{"formula": "MoN", "sg": "No. 62", "case": "diffusion of interstitial He", "xc": "PBEsol on rescaled r2SCAN geometries", "remark": "not checked against measurements", "migration energy E_m along [010] excluding zero-point energy [eV]": 1.15, "diffusion barrier along [010] with r2SCAN zero-point correction [eV]": 1.11}